Relaxed structures from a DFT study of Y on B's site in free-standing monolayer h-BN

They can include metastable forms and reference structures, such as a clean host or a free molecule. Learned potentials proposed many of the starting structures, and made any amorphous part.

A slab (B80N81Y, charge +2, net moment 2 μB), relaxed in r2SCAN+rVV10:
162
Lattice="22.4948 0 0 -11.2474 19.4811 0 0 0 16" pbc="T T F"
N 0 10.098 6.733
N 2.501 10.099 6.744
B -1.25 10.821 6.726
B 1.251 10.821 6.716
N -1.25 12.265 6.7
N 1.251 12.265 6.689
N 3.752 12.266 6.734
B -2.501 12.987 6.725
B 0 12.987 6.686
B 2.502 12.987 6.705
N -2.502 14.432 6.732
N 0 14.432 6.688
N 2.503 14.432 6.711
B -1.25 15.154 6.714
B 1.251 15.154 6.704
N -1.251 16.597 6.742
N 1.251 16.597 6.732
B 0 17.318 6.75
B 9.998 0.001 6.829
B 12.498 0.002 6.824
N -1.25 7.934 6.834
N 1.25 7.933 6.827
N 3.75 7.935 6.842
B -2.5 8.657 6.814
B 0 8.656 6.793
B 2.501 8.656 6.799
B 5 8.657 6.831
N -5 10.1 6.821
N -2.5 10.1 6.762
N 5.001 10.1 6.794
B -3.75 10.822 6.777
B 3.751 10.822 6.752
B 6.25 10.822 6.826
N -3.751 12.266 6.761
N 6.251 12.266 6.829
B -5 12.987 6.813
B 5.001 12.987 6.783
N -5.001 14.431 6.833
N 5.003 14.432 6.804
B -3.751 15.153 6.791
B 3.752 15.153 6.767
N -3.751 16.597 6.825
N 3.752 16.597 6.803
B -2.5 17.318 6.797
B 2.501 17.318 6.782
N -2.5 18.761 6.84
N 0 18.761 6.792
N 2.501 18.761 6.828
B 7.5 0.001 6.92
B 14.996 0.001 6.907
N 9.997 1.444 6.87
N 12.499 1.444 6.868
N 15 1.444 6.948
B 8.747 2.165 6.916
B 11.248 2.165 6.878
B 13.749 2.165 6.913
N 8.747 3.607 6.932
N 11.248 3.608 6.907
N 13.748 3.607 6.934
B 9.998 4.329 6.918
B 12.498 4.329 6.92
N 7.498 5.771 6.933
N 9.998 5.772 6.924
N 12.498 5.772 6.928
N 14.997 5.771 6.944
B -3.751 6.495 6.934
B -1.252 6.494 6.934
B 1.252 6.494 6.929
B 3.751 6.494 6.922
B 6.248 6.492 6.917
B 8.748 6.493 6.918
B 11.248 6.494 6.925
B 13.747 6.493 6.929
B 16.247 6.492 6.932
N -3.75 7.936 6.86
N 6.249 7.935 6.872
N 8.748 7.936 6.907
N 11.248 7.937 6.928
N 13.747 7.937 6.921
N 16.246 7.935 6.892
B -5 8.658 6.854
B 7.499 8.658 6.879
B 9.998 8.658 6.92
B 12.497 8.658 6.928
B 14.996 8.658 6.899
N 7.5 10.102 6.868
N 9.998 10.102 6.934
N 12.497 10.102 6.943
N 14.996 10.102 6.892
B -6.249 10.822 6.853
B 8.749 10.824 6.913
B 13.746 10.824 6.931
N -6.25 12.265 6.859
N 8.751 12.268 6.948
B -7.498 12.985 6.933
B 7.499 12.986 6.908
B -6.249 15.15 6.932
B 6.25 15.15 6.906
B -4.997 17.318 6.927
B 4.998 17.318 6.905
N 7.495 1.444 6.955
B 6.246 2.165 7.04
B 16.249 2.165 7.035
N 6.247 3.607 7.018
N 16.248 3.607 7.02
B 4.998 4.326 7.04
B 7.498 4.329 6.958
B 14.997 4.329 6.963
B 17.497 4.327 7.045
N -2.502 5.774 6.984
N 0 5.773 6.999
N 2.502 5.774 6.977
N 4.998 5.769 6.956
N 17.497 5.769 6.968
B 11.248 10.823 6.963
N 11.248 12.267 7.02
N 13.745 12.268 6.967
B 10 12.989 7.035
B 12.496 12.989 7.045
N -7.497 14.427 6.983
N 7.498 14.427 6.959
N -6.248 16.595 6.998
N 6.249 16.595 6.975
N -4.996 18.761 6.976
N 4.997 18.761 6.959
B 5.011 0 7.125
B 17.485 0 7.112
B -2.505 4.339 7.129
B 2.505 4.339 7.126
B -8.742 15.142 7.128
B 8.742 15.142 7.112
N 4.996 1.444 7.161
N 17.499 1.443 7.153
N 3.749 3.605 7.161
N 18.747 3.605 7.163
B 0 4.341 7.181
N 10 14.432 7.153
N 12.495 14.432 7.162
B -7.488 17.31 7.18
B 7.488 17.31 7.162
B 3.745 2.162 7.29
B 18.75 2.162 7.286
N -1.26 3.63 7.266
N 1.26 3.63 7.266
B 11.247 15.157 7.286
N -8.734 16.575 7.265
N 8.734 16.575 7.251
N -7.474 18.757 7.265
N 7.474 18.757 7.251
N 2.504 1.445 7.562
N 19.991 1.444 7.558
B -1.253 2.219 7.596
B 1.253 2.219 7.598
N 11.247 16.59 7.557
B -9.952 17.286 7.595
B 9.95 17.286 7.59
B -8.699 19.456 7.597
B 8.698 19.455 7.59
N 0 1.642 7.985
N -9.825 18.659 7.984
N 9.822 18.658 7.98
Y 11.244 19.478 9.314

A slab (B80N81Y, charge +1, net moment 1 μB), relaxed in r2SCAN+rVV10:
162
Lattice="22.4948 0 0 -11.2474 19.4811 0 0 0 16" pbc="T T F"
N -0.001 10.098 6.748
B -1.251 10.822 6.743
B 1.25 10.821 6.732
N -1.251 12.265 6.721
N 1.249 12.264 6.711
N 3.75 12.265 6.747
B -2.501 12.986 6.742
B -0.002 12.986 6.71
B 2.5 12.988 6.726
N -2.502 14.431 6.747
N -0.001 14.43 6.711
N 2.5 14.431 6.735
B -1.251 15.153 6.731
B 1.25 15.152 6.726
N 1.25 16.596 6.747
B 9.998 0.002 6.812
B 12.498 0 6.814
N 9.997 1.444 6.835
N 12.499 1.444 6.839
B 11.248 2.165 6.837
N 11.248 3.608 6.847
N -1.251 7.934 6.841
N 1.25 7.934 6.832
N 3.75 7.936 6.829
N 6.249 7.935 6.834
N 8.749 7.937 6.846
B -5 8.658 6.837
B -2.5 8.656 6.818
B -0.002 8.656 6.803
B 2.5 8.657 6.8
B 5.001 8.658 6.811
B 7.499 8.658 6.835
N -5 10.1 6.811
N -2.501 10.099 6.771
N 2.5 10.099 6.751
N 5 10.101 6.784
N 7.5 10.102 6.837
B -6.25 10.822 6.835
B -3.751 10.821 6.781
B 3.749 10.822 6.756
B 6.249 10.823 6.812
N -3.751 12.265 6.77
N 6.249 12.265 6.828
B -5.001 12.987 6.816
B 5 12.987 6.794
N -5.002 14.431 6.838
N 5 14.43 6.823
B -3.752 15.152 6.801
B 3.749 15.152 6.789
N -3.752 16.596 6.83
N -1.251 16.596 6.751
N 3.75 16.596 6.823
B -2.5 17.317 6.799
B -0.001 17.317 6.756
B 2.5 17.318 6.795
N -2.5 18.761 6.828
N 0 18.761 6.784
N 2.5 18.76 6.83
B 7.5 0.001 6.903
B 14.994 0 6.909
N 7.496 1.444 6.925
N 15 1.443 6.937
B 8.748 2.165 6.875
B 13.75 2.165 6.885
N 8.748 3.608 6.876
N 13.749 3.607 6.889
B 7.498 4.329 6.906
B 9.998 4.33 6.854
B 12.499 4.329 6.86
B 14.998 4.327 6.925
N 4.999 5.769 6.925
N 7.498 5.771 6.876
N 9.998 5.772 6.85
N 12.498 5.772 6.857
N 14.998 5.77 6.895
N 17.497 5.768 6.95
B -1.252 6.494 6.937
B 1.252 6.494 6.929
B 3.751 6.495 6.904
B 6.249 6.493 6.874
B 8.749 6.493 6.853
B 11.248 6.494 6.85
B 13.748 6.494 6.866
B 16.248 6.491 6.897
B 18.743 6.493 6.926
N -3.75 7.935 6.853
N 11.248 7.937 6.856
N 13.747 7.937 6.858
N 16.246 7.935 6.857
B 9.998 8.66 6.859
B 12.498 8.659 6.865
B 14.996 8.658 6.853
N 9.998 10.103 6.887
N 12.496 10.103 6.893
N 14.995 10.102 6.856
B 8.75 10.825 6.882
B 11.247 10.824 6.922
B 13.745 10.825 6.895
N -6.251 12.265 6.85
N 8.75 12.269 6.935
N 13.744 12.269 6.947
B 7.497 12.985 6.907
B 14.995 12.985 6.923
B -6.249 15.149 6.934
B 6.247 15.151 6.925
B -4.998 17.318 6.927
B 4.997 17.316 6.925
B 6.247 2.166 7.009
B 16.25 2.163 7.031
N 6.249 3.607 6.978
N 16.248 3.606 7.003
B 5 4.327 7.01
B 17.497 4.326 7.035
N -2.502 5.774 6.985
N 0 5.773 7.001
N 2.503 5.775 6.969
N 11.247 12.268 7
B 9.998 12.992 7.028
B 12.495 12.99 7.032
N -7.498 14.427 6.981
N 7.496 14.426 6.97
N -6.248 16.594 6.998
N 6.244 16.592 6.996
N -4.994 18.761 6.967
N 4.994 18.76 6.972
B 5.014 0 7.114
B 17.483 -0.002 7.128
N 4.999 1.445 7.142
N 3.751 3.607 7.142
B -2.505 4.337 7.131
B 2.507 4.341 7.115
B -8.743 15.143 7.128
B 8.74 15.141 7.126
N 17.497 1.443 7.164
N 18.746 3.603 7.166
B -0.002 4.34 7.178
N 9.998 14.431 7.162
N 12.494 14.433 7.162
B -7.49 17.309 7.175
B 7.484 17.308 7.186
B 3.747 2.163 7.272
B 18.749 2.159 7.299
N -1.26 3.629 7.266
N 1.262 3.632 7.257
B 11.244 15.157 7.296
N -8.734 16.575 7.263
N 8.728 16.572 7.275
N -7.471 18.758 7.255
N 7.468 18.754 7.276
N 2.508 1.448 7.543
N 19.99 1.443 7.579
B -1.253 2.217 7.596
B 1.257 2.221 7.582
N 11.244 16.59 7.577
B -9.954 17.287 7.594
B 9.941 17.285 7.626
B 8.693 19.447 7.627
B -8.695 19.459 7.581
N 0.006 1.642 7.965
N -9.821 18.665 7.964
N 9.81 18.651 8.023
Y 0.002 0 9.29

A slab (B80N81Y), relaxed in r2SCAN+rVV10:
162
Lattice="22.4948 0 0 -11.2474 19.4811 0 0 0 16" pbc="T T F"
N -2.5 10.1 6.743
N 0 10.099 6.732
B -1.25 10.821 6.72
B 1.25 10.821 6.727
N -1.25 12.265 6.7
N 1.251 12.265 6.707
B -2.501 12.987 6.725
B 0 12.987 6.699
B 2.501 12.987 6.736
N -2.501 14.431 6.739
N 0 14.431 6.706
N 2.501 14.431 6.748
B -1.251 15.153 6.729
B 1.251 15.152 6.733
B 9.997 0 6.835
B 12.498 0 6.833
N -3.75 7.936 6.831
N -1.25 7.935 6.824
N 1.25 7.935 6.832
B -4.999 8.657 6.821
B -2.5 8.656 6.794
B 0 8.656 6.791
B 2.5 8.656 6.809
B 5 8.657 6.844
N -5 10.1 6.793
N 2.5 10.1 6.758
N 5 10.1 6.815
B -6.249 10.823 6.833
B -3.75 10.822 6.758
B 3.75 10.822 6.776
N -3.751 12.266 6.751
N 3.751 12.266 6.768
B -5.001 12.988 6.811
B 5 12.987 6.828
N -5 14.431 6.843
B -3.751 15.153 6.804
B 3.751 15.152 6.814
N -3.75 16.596 6.843
N -1.251 16.596 6.757
N 1.251 16.596 6.76
N 3.75 16.595 6.849
B -2.501 17.317 6.813
B 0 17.317 6.769
B 2.501 17.317 6.815
N 0 18.76 6.802
N 2.5 18.76 6.85
B 7.499 0 6.936
B 14.996 0 6.931
N 9.996 1.443 6.864
N 12.499 1.443 6.859
B 8.745 2.164 6.913
B 11.248 2.164 6.862
B 13.75 2.164 6.903
N 8.747 3.607 6.919
N 11.248 3.607 6.874
N 13.748 3.607 6.905
B 9.997 4.328 6.89
B 12.498 4.328 6.882
B 14.999 4.327 6.937
N 7.498 5.771 6.924
N 9.998 5.772 6.888
N 12.498 5.772 6.88
N 14.998 5.771 6.902
N 17.497 5.769 6.944
B -3.75 6.494 6.913
B -1.25 6.493 6.929
B 1.251 6.494 6.937
B 3.75 6.494 6.933
B 6.247 6.491 6.919
B 8.748 6.493 6.897
B 11.248 6.493 6.882
B 13.748 6.493 6.881
B 16.248 6.491 6.895
N 3.75 7.936 6.852
N 6.249 7.935 6.875
N 8.748 7.936 6.89
N 11.248 7.937 6.891
N 13.747 7.936 6.874
N 16.246 7.935 6.851
B 7.499 8.658 6.88
B 9.998 8.659 6.901
B 12.497 8.659 6.893
B 14.997 8.658 6.859
N 7.5 10.102 6.883
N 9.998 10.102 6.934
N 12.497 10.102 6.927
N 14.995 10.102 6.864
B 6.25 10.822 6.853
B 8.749 10.825 6.932
B 13.746 10.825 6.919
N -6.25 12.265 6.852
N 6.25 12.265 6.87
B -7.498 12.986 6.942
N 5 14.43 6.857
N -2.5 18.76 6.851
N 7.495 1.443 6.967
N 15 1.443 6.956
B 16.251 2.163 7.048
N 6.248 3.607 7.035
N 16.247 3.607 7.015
B 7.497 4.328 6.956
B 17.499 4.325 7.041
N -2.502 5.776 6.976
N 0 5.776 7.002
N 2.503 5.776 6.991
N 4.998 5.769 6.968
B 11.248 10.825 6.967
N 8.75 12.268 6.987
N 13.745 12.268 6.977
B 7.498 12.986 6.955
N -7.496 14.425 7.007
N 7.496 14.425 7.018
B -6.249 15.151 6.954
B 6.248 15.151 6.965
N -6.245 16.593 7.024
N 6.245 16.592 7.031
B -4.998 17.317 6.952
B 4.998 17.316 6.956
N -4.994 18.76 7
N 4.994 18.76 6.998
B 6.244 2.164 7.063
B -2.504 4.339 7.136
B 2.505 4.34 7.149
B 4.996 4.325 7.062
N 11.248 12.266 7.051
B 10 12.991 7.082
B 12.496 12.991 7.077
B 5.011 -0.001 7.158
B 17.484 -0.001 7.153
N 4.999 1.444 7.197
N 17.497 1.444 7.185
N 3.75 3.607 7.193
N 18.745 3.606 7.177
B 0 4.341 7.193
N 9.999 14.43 7.215
N 12.496 14.43 7.211
B -8.741 15.142 7.168
B 8.741 15.142 7.174
B -7.487 17.31 7.214
B 7.488 17.31 7.217
B 3.744 2.161 7.331
B 18.752 2.162 7.319
N -1.261 3.635 7.281
N 1.261 3.636 7.287
B 11.248 15.158 7.349
N -8.729 16.571 7.307
N 8.729 16.571 7.31
N -7.468 18.756 7.301
N 7.468 18.756 7.299
N 2.507 1.448 7.613
N 19.988 1.449 7.606
B -1.251 2.227 7.637
B 1.251 2.227 7.642
N 11.248 16.587 7.627
B 8.694 19.453 7.646
B -9.945 17.286 7.657
B 9.945 17.286 7.657
B -8.694 19.452 7.65
N -0.001 1.66 8.021
N -9.811 18.654 8.032
N 9.811 18.655 8.03
Y -0.001 0.007 9.301

A slab (B80N81Y, charge +1, net moment 1 μB), relaxed in HSE06:
162
Lattice="22.4557 0 0 -11.2278 19.4472 0 0 0 16" pbc="T T F"
B 9.982 0.001 6.822
B 12.473 0.001 6.819
N 9.98 1.442 6.832
N 12.475 1.442 6.827
B 11.228 2.163 6.826
B 13.72 2.163 6.85
N 11.228 3.603 6.83
N 13.722 3.603 6.848
B 9.981 4.324 6.84
B 12.474 4.325 6.834
N 9.981 5.764 6.842
N 12.475 5.765 6.834
N 14.969 5.763 6.85
B 11.228 6.486 6.84
B 13.72 6.486 6.838
N -3.745 7.921 6.833
N -1.248 7.916 6.844
N 13.721 7.926 6.842
N 16.216 7.923 6.831
B -2.498 8.642 6.818
B 0 8.641 6.823
B 2.498 8.642 6.83
B 4.994 8.644 6.839
B 14.967 8.646 6.838
B 17.461 8.644 6.82
N -4.992 10.083 6.809
N -2.496 10.08 6.788
N 0 10.078 6.786
N 2.496 10.08 6.799
N 4.992 10.083 6.827
B -3.745 10.802 6.794
B -1.248 10.801 6.777
B 1.248 10.801 6.783
B 3.744 10.802 6.808
B 16.215 10.805 6.837
N -3.744 12.243 6.795
N -1.248 12.241 6.768
N 1.248 12.241 6.772
N 3.744 12.242 6.807
B -4.991 12.963 6.835
B -2.496 12.962 6.782
B 0 12.962 6.768
B 2.496 12.962 6.789
B 4.991 12.963 6.847
N -2.496 14.403 6.791
N 0 14.403 6.772
N 2.496 14.403 6.796
B -3.742 15.123 6.831
B -1.248 15.124 6.783
B 1.247 15.124 6.784
B 3.742 15.123 6.835
N -1.248 16.565 6.794
N 1.247 16.565 6.794
B -2.493 17.286 6.824
B 0 17.286 6.795
B 2.493 17.286 6.822
N -2.493 18.727 6.838
N 0 18.727 6.807
N 2.493 18.727 6.833
B 7.493 0.001 6.889
B 14.963 0.001 6.88
N 7.486 1.442 6.901
N 14.969 1.442 6.888
B 8.735 2.163 6.86
N 6.24 3.602 6.944
N 8.733 3.603 6.86
N 16.216 3.602 6.924
B 7.49 4.324 6.886
B 14.966 4.324 6.869
N -2.5 5.763 6.947
N 4.992 5.76 6.915
N 7.487 5.763 6.868
N 17.463 5.76 6.894
B -1.253 6.484 6.917
B 1.253 6.484 6.924
B 3.75 6.486 6.905
B 6.242 6.484 6.874
B 8.735 6.486 6.851
B 16.213 6.484 6.853
B 18.706 6.486 6.887
N 1.248 7.916 6.851
N 3.745 7.921 6.851
N 6.24 7.923 6.851
N 8.734 7.925 6.855
N 11.228 7.926 6.854
B 7.488 8.646 6.855
B 9.981 8.647 6.868
B 12.474 8.647 6.861
N 7.488 10.087 6.868
N 9.981 10.088 6.904
N 12.474 10.088 6.898
N 14.967 10.087 6.852
B 6.24 10.804 6.854
B 8.735 10.808 6.909
B 11.228 10.808 6.936
B 13.72 10.808 6.899
N -6.24 12.245 6.861
N 6.239 12.245 6.875
B -7.486 12.963 6.932
B 7.485 12.963 6.942
N -4.991 14.404 6.861
N 4.991 14.404 6.868
B -6.235 15.121 6.944
B 6.235 15.121 6.948
N -3.742 16.565 6.851
N 3.742 16.565 6.851
B -4.984 17.284 6.925
B 4.984 17.284 6.922
N -4.982 18.727 6.944
N 4.982 18.727 6.936
B 6.243 2.163 6.968
B 16.212 2.163 6.951
B 4.998 4.323 6.974
B 17.457 4.323 6.954
N 0 5.755 6.976
N 2.499 5.763 6.961
N 8.736 12.25 6.964
N 11.228 12.25 7.016
N 13.719 12.25 6.955
B 9.982 12.969 7.046
B 12.474 12.969 7.042
N -7.485 14.404 6.989
N 7.485 14.404 6.995
N -6.233 16.563 6.994
N 6.233 16.563 6.993
B 5.012 -0.001 7.064
B 17.443 0 7.052
N 4.994 1.442 7.077
N 17.461 1.442 7.061
N 3.746 3.598 7.082
N 18.709 3.599 7.065
B 0 4.333 7.119
B 2.512 4.334 7.074
B 19.943 4.335 7.061
B -8.726 15.117 7.125
B 8.726 15.117 7.126
B 7.469 17.276 7.146
B 3.754 2.159 7.183
B 18.701 2.16 7.167
N -1.26 3.614 7.184
N 1.259 3.614 7.191
N 9.983 14.412 7.168
N 12.473 14.412 7.167
N -8.717 16.552 7.245
N 8.718 16.553 7.241
B -7.468 17.275 7.152
N -7.453 18.723 7.208
N 7.453 18.724 7.196
B 11.228 15.132 7.29
N 2.506 1.438 7.42
N 19.948 1.44 7.407
B 1.283 2.201 7.432
B 21.171 2.202 7.425
N 11.228 16.577 7.547
B 9.932 17.265 7.549
B -8.667 19.418 7.51
B 8.668 19.42 7.495
B -9.93 17.264 7.557
N -0.002 1.62 7.813
N -9.802 18.653 7.922
N 9.805 18.657 7.904
Y 11.222 19.377 9.232

A slab (B80N81Y, charge +1, net moment 1 μB), relaxed in HSE06:
162
Lattice="22.4557 0 0 -11.2278 19.4472 0 0 0 16" pbc="T T F"
B 7.491 0.001 6.844
B 9.981 0.001 6.78
B 12.473 0.001 6.792
N 9.979 1.442 6.791
N 12.475 1.442 6.804
B 8.734 2.163 6.821
B 11.227 2.163 6.797
B 13.72 2.163 6.843
N 8.732 3.603 6.83
N 11.227 3.603 6.81
B 9.981 4.324 6.82
B 12.473 4.324 6.83
N 9.98 5.764 6.832
N 12.474 5.764 6.841
B 8.734 6.486 6.845
B 11.227 6.485 6.842
N -4.993 10.083 6.847
N -2.497 10.08 6.828
N -0.001 10.078 6.822
N 2.495 10.08 6.828
N 4.991 10.083 6.847
B -3.746 10.802 6.827
B -1.25 10.801 6.809
B 1.247 10.801 6.811
B 3.743 10.803 6.83
N -3.745 12.242 6.813
N -1.249 12.241 6.785
N 1.247 12.241 6.79
N 3.742 12.242 6.824
B -4.992 12.963 6.844
B -2.497 12.962 6.79
B -0.001 12.962 6.777
B 2.494 12.962 6.8
N -2.497 14.403 6.781
N -0.001 14.403 6.765
N 2.494 14.403 6.796
B -3.744 15.123 6.813
B -1.249 15.124 6.766
B 1.246 15.124 6.775
B 3.741 15.123 6.835
N -3.744 16.565 6.818
N -1.249 16.565 6.763
N 1.247 16.565 6.774
N 3.741 16.565 6.846
B -2.495 17.286 6.786
B -0.001 17.286 6.764
B 2.492 17.286 6.807
N -2.495 18.727 6.792
N -0.001 18.727 6.77
N 2.492 18.727 6.816
B 14.962 0.001 6.876
N 7.484 1.442 6.857
N 14.969 1.442 6.889
B 6.242 2.163 6.933
N 6.239 3.602 6.918
N 13.721 3.603 6.851
B 7.489 4.324 6.863
B 14.965 4.324 6.888
N 4.991 5.76 6.916
N 7.486 5.763 6.857
N 14.968 5.763 6.878
N 17.462 5.76 6.939
B 3.749 6.486 6.921
B 6.241 6.484 6.873
B 13.719 6.485 6.858
B 16.212 6.484 6.893
B 18.705 6.486 6.938
N -3.746 7.921 6.885
N -1.25 7.917 6.893
N 1.247 7.917 6.889
N 3.744 7.922 6.874
N 6.239 7.923 6.86
N 8.733 7.925 6.859
N 11.227 7.926 6.865
N 13.72 7.925 6.868
N 16.215 7.923 6.873
B -2.499 8.642 6.866
B -0.001 8.641 6.866
B 2.497 8.642 6.861
B 4.993 8.645 6.857
B 7.487 8.646 6.863
B 9.98 8.647 6.876
B 12.473 8.646 6.88
B 14.966 8.645 6.872
B 17.46 8.644 6.865
N 7.487 10.086 6.881
N 9.98 10.088 6.917
N 12.473 10.088 6.918
N 14.967 10.086 6.883
B 6.239 10.804 6.869
B 8.734 10.807 6.921
B 13.719 10.807 6.921
B 16.215 10.804 6.867
N -6.241 12.244 6.878
N 6.238 12.245 6.889
B 4.99 12.963 6.859
B 14.969 12.963 6.941
N -4.992 14.404 6.852
N 4.989 14.404 6.875
B -6.237 15.121 6.93
B -4.986 17.284 6.89
B 4.983 17.284 6.923
N -4.984 18.727 6.902
N 4.981 18.727 6.939
B 5.01 0 7.028
N 4.993 1.442 7.045
B 16.211 2.162 6.968
N 16.215 3.602 6.951
B 4.998 4.323 6.963
B 17.456 4.323 6.992
N -2.501 5.763 6.999
N -0.001 5.756 7.017
N 2.499 5.763 6.983
B -1.254 6.484 6.967
B 1.252 6.484 6.96
B 11.227 10.807 6.951
N 8.735 12.25 6.976
N 11.227 12.249 7.028
N 13.718 12.25 6.97
B 7.484 12.963 6.953
N -7.486 14.404 6.984
N 7.483 14.403 7.004
B 6.234 15.121 6.955
N -6.235 16.564 6.967
N 6.232 16.563 7
B 17.443 -0.001 7.066
N 17.46 1.442 7.083
N 3.746 3.599 7.076
N 18.708 3.598 7.105
B 2.512 4.334 7.087
B 19.942 4.334 7.106
B 9.981 12.969 7.056
B 12.472 12.969 7.052
B -8.728 15.117 7.118
B 8.725 15.116 7.135
B -7.47 17.276 7.126
B 3.754 2.16 7.164
B 18.7 2.159 7.197
N -1.26 3.613 7.223
N 1.259 3.614 7.211
B -0.001 4.333 7.154
N 9.982 14.412 7.176
N 12.471 14.412 7.169
N -8.719 16.553 7.227
B 7.467 17.275 7.158
N -7.454 18.724 7.177
N 7.452 18.723 7.213
B 11.227 15.132 7.293
N 8.716 16.552 7.251
N 2.507 1.438 7.405
N 19.948 1.437 7.434
B 1.285 2.2 7.437
B 21.171 2.199 7.452
N 11.227 16.577 7.547
B -9.932 17.265 7.541
B -8.667 19.419 7.485
B 8.666 19.418 7.517
B 9.93 17.264 7.559
N 0.002 1.617 7.827
N -9.803 18.656 7.897
N 9.803 18.653 7.924
Y 11.238 19.362 9.237

A slab (B80N81Y), relaxed in HSE06:
162
Lattice="22.4557 0 0 -11.2278 19.4472 0 0 0 16" pbc="T T F"
N -1.248 12.244 6.734
N 1.248 12.244 6.737
B 0 12.965 6.732
N 0 14.406 6.737
B 9.98 0.001 6.847
B 12.476 0.001 6.846
N -3.744 7.923 6.85
N -1.248 7.922 6.839
N 1.248 7.922 6.842
B -4.991 8.643 6.841
B -2.495 8.642 6.816
B 0 8.642 6.809
B 2.496 8.642 6.821
B 4.991 8.643 6.85
N -4.991 10.083 6.815
N -2.496 10.083 6.773
N 0 10.083 6.76
N 2.496 10.083 6.778
N 4.991 10.083 6.823
B -6.238 10.804 6.846
B -3.744 10.804 6.784
B -1.248 10.803 6.751
B 1.248 10.803 6.754
B 3.744 10.804 6.79
N -3.744 12.245 6.776
N 3.744 12.244 6.782
B -4.991 12.965 6.824
B -2.496 12.965 6.754
B 2.496 12.965 6.758
B 4.991 12.965 6.829
N -4.991 14.406 6.848
N -2.496 14.406 6.764
N 2.496 14.406 6.767
B -3.744 15.126 6.816
B -1.248 15.126 6.756
B 1.248 15.126 6.757
B 3.744 15.126 6.819
N -3.743 16.567 6.848
N -1.248 16.567 6.779
N 1.248 16.567 6.779
N 3.743 16.567 6.849
B -2.496 17.287 6.824
B 0 17.287 6.788
B 2.496 17.287 6.824
N 0 18.728 6.818
B 7.486 0.001 6.932
B 14.969 0.001 6.929
N 9.979 1.441 6.874
N 12.477 1.441 6.872
B 8.73 2.161 6.917
B 11.228 2.161 6.875
B 13.726 2.161 6.913
N 8.732 3.601 6.924
N 11.228 3.601 6.889
N 13.724 3.601 6.919
B 9.98 4.321 6.901
B 12.476 4.321 6.898
B 14.973 4.32 6.948
N 7.485 5.761 6.926
N 9.98 5.762 6.9
N 12.476 5.762 6.897
N 14.971 5.761 6.918
B -3.744 6.483 6.922
B -1.248 6.483 6.932
B 1.248 6.483 6.935
B 3.744 6.483 6.929
B 6.236 6.48 6.919
B 8.732 6.482 6.904
B 11.228 6.482 6.896
B 13.724 6.482 6.898
B 16.22 6.48 6.91
N 3.744 7.923 6.857
N 6.238 7.922 6.878
N 8.733 7.923 6.896
N 11.228 7.923 6.901
N 13.723 7.923 6.889
N 16.218 7.922 6.869
B 7.485 8.643 6.882
B 9.98 8.644 6.906
B 12.475 8.644 6.903
B 14.97 8.643 6.875
N 7.486 10.084 6.882
N 9.981 10.085 6.931
N 12.475 10.085 6.928
N 14.969 10.085 6.875
B 6.239 10.804 6.854
B 8.734 10.807 6.925
B 13.722 10.807 6.92
N -6.238 12.244 6.859
N 6.238 12.244 6.865
B -7.485 12.964 6.934
B 7.485 12.963 6.939
N 4.991 14.405 6.852
B -6.238 15.125 6.943
B 6.238 15.125 6.946
B -4.99 17.287 6.942
B 4.99 17.287 6.942
N -2.495 18.728 6.858
N 2.495 18.728 6.857
N 7.482 1.441 6.962
N 14.974 1.441 6.958
B 6.233 2.16 7.05
B 16.223 2.16 7.045
N 6.237 3.601 7.025
N 16.219 3.601 7.018
B 4.987 4.318 7.049
B 7.483 4.32 6.955
B 17.469 4.318 7.042
N -2.498 5.766 6.976
N 0 5.766 6.996
N 2.498 5.766 6.981
N 4.989 5.759 6.961
N 17.467 5.759 6.953
B 11.228 10.806 6.961
N 8.735 12.247 6.971
N 11.228 12.245 7.033
N 13.721 12.247 6.966
N -7.483 14.401 6.989
N 7.483 14.401 6.993
N -6.234 16.564 7.006
N 6.234 16.564 7.007
N -4.985 18.727 6.986
N 4.985 18.727 6.985
B 5.001 -0.001 7.134
B 17.454 -0.001 7.132
B -2.5 4.332 7.126
B 2.5 4.332 7.129
B 9.982 12.969 7.058
B 12.474 12.969 7.056
B -8.726 15.116 7.138
B 8.726 15.116 7.14
N 4.989 1.442 7.174
N 17.467 1.442 7.17
N 3.743 3.6 7.171
N 18.713 3.6 7.167
B 0 4.333 7.175
N 9.982 14.406 7.181
N 12.474 14.406 7.18
B -7.475 17.281 7.185
B 7.475 17.281 7.185
B 3.736 2.157 7.305
B 18.72 2.157 7.302
N -1.259 3.629 7.262
N 1.259 3.629 7.263
B 11.228 15.134 7.313
N -8.715 16.543 7.273
N 8.715 16.543 7.273
N -7.456 18.723 7.27
N 7.456 18.724 7.269
N 2.501 1.444 7.583
N 19.954 1.445 7.582
B -1.249 2.223 7.614
B 1.248 2.223 7.615
N 11.228 16.56 7.59
B -9.928 17.255 7.622
B 9.928 17.256 7.623
B -8.679 19.418 7.619
B 8.679 19.418 7.618
N 0 1.659 8.002
N -9.792 18.619 8.007
N 9.792 18.62 8.006
Y 0 0.004 9.268
